Calculated properties

We ran r2SCAN meta-GGA on In2BrCl [Pmmn, No. 59] (superlattice with 4/4 periodicity) (remark: doubtful) and found that its harmonic average of the effective mass of holes over crystal directions is 0.277 m0.
When CsZnAs [P63/mmc] is calculated with SCAN+rVV10, the harmonic average of the effective mass of holes over crystal directions is 0.116 m0.
When LaBrClI [P-1, No. 2] (superlattice with 2/2 periodicity) is calculated with r2SCAN meta-GGA, the harmonic average of the effective mass of holes over crystal directions is 1.278 m0.
We ran HSE06 hybrid DFT on RbScSeS [Pm, No. 6] (superlattice with 3/3 periodicity) (remark: doubtful) and found that its harmonic average of the effective mass of holes over crystal directions is 0.565 m0.
When ZrTiSe2H2Br2 [R3m, No. 160] (superlattice with 1/1 periodicity) is calculated with rev-vdW-DF2, the harmonic average of the effective mass of holes over crystal directions is 0.965 m0.
When chalcopyrite MgSiSb2 is calculated with DFT (PBEsol), the harmonic average of the effective mass of holes over crystal directions is 0.157 m0.
We ran LDA (VWN) on ScInN2 [Cmmm] (1 + 1 superlattice) (remark: doubtful) and found that its harmonic average of the effective mass of holes over crystal directions is 1.742 m0.
We ran DFT (PBEsol) on Pb3SnS2Te2 [Cm] (remark: doubtful) and found that its harmonic average of the effective mass of holes over crystal directions is 0.123 m0.
When CsRbZn2Sb2 [P-3m1, No. 164] is calculated with r2SCAN meta-GGA, the harmonic average of the effective mass of holes over crystal directions is 0.116 m0.
When ZnGa2S4 [P-42m] is calculated with HLE17 (remark: doubtful), the harmonic average of the effective mass of holes over crystal directions is 0.714 m0.
When Pd2TeSeS2 [P21, No. 4] (superlattice with 2/2 periodicity) is calculated with DFT (PBEsol), the harmonic average of the effective mass of holes over crystal directions is 1.004 m0.
We ran r2SCAN meta-GGA on SrY2Se2S2 [P2, No. 3] (superlattice with 2/2 periodicity) and found that its harmonic average of the effective mass of holes over crystal directions is 0.717 m0.